Task: estimate the DFT-r2SCAN result for a Ga atom (bonded to 4 O; to 5 O without the defect; 3.81 Å from the defect) at an O vacancy holding one H (charge +1; as H on metal; the missing O was bonded to 2 In and 1 Ga; nearest metals Ga at 1.9 Å, In at 2.0 Å, In at 2.4 Å, Ga at 3.3 Å and Zn at 3.4 Å) in amorphous InGaZnO4 (cooled at 3 K/ps) (remark: such values missed their lab check; a learned potential made the glass).
Answer: ⁷¹Ga quadrupole coupling C_Q (eQV_zz/h) 18.7 MHz and asymmetry parameter of the nuclear quadrupole interaction 0.56